DFT results

the aqueous conversion of [Ni(C5H7NO4)(H2O)3] (octahedral, triplet, ligand bound by 1 amine N and 2 carboxyl O) to [Ni(C5H7NO4)(H2O)4] (octahedral, triplet, ligand bound by 1 amine N and 1 carboxyl O) (balanced by liquid water; ligand, in any protonation state: L-glutamate) was studied in r2SCAN-D4/SMD//B3LYP-D4 with no outer waters (remark: not checked against measurements), where its standard-state Gibbs free energy change (25 °C) equals 25.8 kJ/mol.
Within DFT (PBEsol), an ordered alloy with Sc substituting for 1 of 4 Al atoms in aluminium nitride (AlN) (P63mc) (wurtzite-derived Al3ScN4 cell in P3m1, no net charge, (0001) planes fully occupied by scandium, shear loading along [-12-10] on (10-10), relaxed so that only the applied shear stress remains) (remark: not checked against measurements; earlier instabilities weren't tested) is found to have an ideal shear strength (first maximum of the true stress) of 11.9 GPa, an engineering shear strain at peak shear stress of 19.3 % and a Δτ_ideal/τ_ideal(pure host) of -28.9 %.
Within PBEsol on r2SCAN+rVV10 geometries, a t-HfO2 (001) slab in vacuum (P42/nmc, 6 cation layers) (reference cell for hkl: 3.6 × 3.6 × 5.2 Å, adsorbate loading per face: 2 H2O per 25 Å²) (remark: not checked against measurements; the film left that phase as it relaxed, and what it became depends on the search) is found to have a surface excess energy per unit area relative to the parent crystal and gaseous H2O at 0 K, averaged over both sides of -0.501 J/m^2 and an energy with respect to the bulk monoclinic (P21/c) phase and isolated H2O at 0 K of 2.4 meV per cation.
Within DFT (r2SCAN), an O atom (bonded to 1 In, 1 Ga and 1 Zn; 3.78 Å from the defect) at interstitial H (charge -1; as a hydroxyl; nearest metals Ga at 2.3 Å, Ga at 2.4 Å, Ga at 3.0 Å, Ga at 3.0 Å and Ga at 3.1 Å) in low-density amorphous structure of InGaZnO4 at 5.53 grams per cubic centimetre (remark: such values missed their lab check; a learned potential made the glass; metals trap two of the electrons, and in HSE06 such forms are almost never as stable as charge +1; includes a lasting rearrangement of the glass) is found to have a ¹⁷O quadrupolar coupling constant C_Q of 5.41 MHz and an electric-field-gradient (EFG) asymmetry η of 0.66.